Within r2SCAN+rVV10, the reaction WF6 → WF5* + F* at a full inhibitor layer of (dimethylamino)trimethylsilane (bound by SiMe3(NMe2) + H* → SiC3H9* + C2H7N; 2.8 per nm²) on amorphous SiO2 with 4.1 OH per nm² (1.45 nm² cell) (remark: not checked against measurements; from a constrained structure, not a true saddle; includes a rearrangement of the surface; one patch of a glass that a learned potential made; the slab has a lower form) is found to have an apparent activation energy relative to the separated reactants of 0.46 eV, a ΔE‡ (from the adsorbed state) of 0.80 eV and a transition-state energy difference between the inhibited and uninhibited surfaces (inhibited − uninhibited, each at its best site) of 0.18 eV.
The reaction Ru(tmm)(CO)3 → Ru(tmm)(CO)2* + CO* (Ru(tmm)(CO)3 = tricarbonyl(trimethylenemethane)ruthenium) at a full inhibitor layer of benzenethiol (bound by PhSH → C6H5* + S* + ½ H2; 1.9 per nm²), less one molecule per cell, on bare ruthenium(0001) (1.57 nm² cell) was studied in rev-vdW-DF2//r2SCAN+rVV10 (remark: not checked against measurements; from a constrained structure, not a true saddle), where its apparent activation energy relative to the separated reactants equals -3.10 eV, its ΔE‡ (from the adsorbed state) equals 0.24 eV and its transition-state energy difference between the inhibited and uninhibited surfaces (inhibited − uninhibited, each at its best site) equals 0.24 eV.
Within ωB97M-V//r2SCAN+rVV10, the reaction Ru(tmm)(CO)3 → Ru(tmm)(CO)2* + CO (Ru(tmm)(CO)3 = tricarbonyl(trimethylenemethane)ruthenium) at a full inhibitor layer of (dimethylamino)trimethylsilane (bound by SiMe3(NMe2) + H* → SiC3H9* + C2H7N; 2.7 per nm²), less one molecule per cell, on a-Al2O3 with a surface OH coverage of 7.2 per nm² (1.11 nm² cell) (remark: not checked against measurements; one patch of a glass that a learned potential made; the slab has a lower form) is found to have an apparent activation energy relative to the separated reactants of 0.65 eV, a ΔE‡ (from the adsorbed state) of 1.50 eV, a transition-state energy difference between the inhibited and uninhibited surfaces (inhibited − uninhibited, each at its best site) of -0.05 eV, a ΔEr for forming the adsorbed products from the non-interacting reactants of 0.51 eV and a ΔE_rxn (separated reactants → separated products) of 0.64 eV.
The reaction Hf(NEtMe)4 → C12H31HfN4* + H* (by C-H scission; Hf(NEtMe)4 = tetrakis(ethylmethylamido)hafnium) at a full inhibitor layer of (dimethylamino)trimethylsilane (bound by SiMe3(NMe2) → SiC5H14N* + ½ H2; 2.0 per nm²), less one molecule per cell, on bare W(110) (1.48 nm² cell) was studied in optB88-vdW//r2SCAN+rVV10 (remark: not checked against measurements), where its apparent activation energy relative to the separated reactants equals -1.36 eV, its ΔE‡ (from the adsorbed state) equals 0.53 eV, its transition-state energy difference between the inhibited and uninhibited surfaces (inhibited − uninhibited, each at its best site) equals 1.37 eV and its ΔEr for forming the adsorbed products from the non-interacting reactants equals -2.85 eV.
Within ωB97M-V//r2SCAN+rVV10, the reaction [C2H3O2]* + MoO2Cl2 → Cl* + [C2H3O2]MoO2Cl at a full inhibitor layer of acetic acid (bound by AcOH + NH2* → C2H3O2* + NH3; 4.3 per nm²), less one molecule per cell, on a-Si3N4 slab terminated by NH2 (4.3 nm⁻²) and NH (4.3 nm⁻²) (1.16 nm² cell) (remark: not checked against measurements; from a constrained structure, not a true saddle; its edge-sharing tetrahedra may be unusually reactive; one patch of a glass that a learned potential made; the slab has a lower form) is found to have an apparent activation energy relative to the separated reactants of 0.52 eV and a ΔE‡ (from the adsorbed state) of 1.90 eV.
The reaction Ru(EtCp)(dmpd) → Ru(EtCp)* + dmpd* (Ru(EtCp)(dmpd) = (2,4-dimethylpentadienyl)(ethylcyclopentadienyl)ruthenium) at a full inhibitor layer of pyridine (bound by pyridine → C5H4N* + ½ H2; 4.5 per nm²) on clean TiN (100) facet (1.78 nm² cell) was studied in r2SCAN+rVV10 (remark: not checked against measurements; from a constrained structure, not a true saddle; its electronic state is in doubt), where its apparent activation energy relative to the separated reactants equals 8.27 eV, its ΔE‡ (from the adsorbed state) equals 8.91 eV and its transition-state energy difference between the inhibited and uninhibited surfaces (inhibited − uninhibited, each at its best site) equals 8.19 eV.
The reaction Ru(tmm)(CO)3 → Ru(tmm)(CO)2* + CO* (Ru(tmm)(CO)3 = tricarbonyl(trimethylenemethane)ruthenium) at a full inhibitor layer of aniline (bound by aniline → C6H6N* + ½ H2; 2.6 per nm²), less one molecule per cell, on bare molybdenum(110) (1.54 nm² cell) was studied in r2SCAN+rVV10 (remark: not checked against measurements; from a constrained structure, not a true saddle), where its apparent activation energy relative to the separated reactants equals -3.72 eV, its ΔE‡ (from the adsorbed state) equals 1.59 eV and its transition-state energy difference between the inhibited and uninhibited surfaces (inhibited − uninhibited, each at its best site) equals 1.63 eV.
Within optB88-vdW//r2SCAN+rVV10, the reaction [C5H7O2]* + Hf(NEtMe)4 → NEtMe* + [C5H7O2]Hf(NEtMe)3* (Hf(NEtMe)4 = tetrakis(ethylmethylamido)hafnium) at a full inhibitor layer of acetylacetone (enol) (bound by Hacac + OH* → C5H7O2* + H2O; 3.3 per nm²) on a-HfO2 with a surface OH coverage of 6.7 per nm² (1.19 nm² cell) (remark: not checked against measurements; a higher saddle may lie on the way; an unconfirmed saddle; one patch of a glass that a learned potential made) is found to have an apparent activation energy relative to the separated reactants of 1.37 eV.